First-principles data

With hybrid DFT (HSE06), we obtain for tetragonal YScIn2N4 (yttrium scandium indium nitride) in No. 123 (remark: without LO-TO splitting) a highest-frequency Γ mode without LO–TO splitting of 528 cm-1. Calculations on In2Te in Cmcm (-1% biaxial strain in the (100) plane) with DFT (r2SCAN) yield a unit-cell parameter a of 4.431 Å, a cell parameter along the b axis of 13.01 Å, a unit-cell edge length c of 6.311 Å, a crystal density of 6.522 g/cc, a mean nearest-neighbor separation of 3.078 Å and a shortest Te nearest-neighbour distance of 3.064 Å. Measurements on unstrained In2Te (phase not stated) find a density of 6.47 g/cm³. With WC, we obtain for tetragonal intermetallic LaScCu2 in No. 123 a N(E) within ~0.2 eV of EF of 0.876 states/eV per atom, a ⟨vF⟩ of 3.915 10⁵ m/s, a Drude ħω_p (rms average over x, y and z) of 4.823 eV, an unscreened plasma energy in the basal plane of 5.140 eV, a c-axis unscreened plasma energy of 4.117 eV and a ρ × λ (directional average) of 9.860 10⁻¹⁶ Ω m². With DFT (PBEsol), we obtain for orthorhombic ScGe (scandium monogermanide) in No. 63 (-0.8% isotropic strain within the (001) plane) a lowest Γ-point phonon frequency excluding acoustic modes (imaginary reported as negative) of 116.4 cm-1.